BeSiTi [P63/mmc, No. 194], compare: structure; BEEF-vdW against the same structure; energy above the lower-energy structure in the trial report (BEEF-vdW) 35 meV atom⁻¹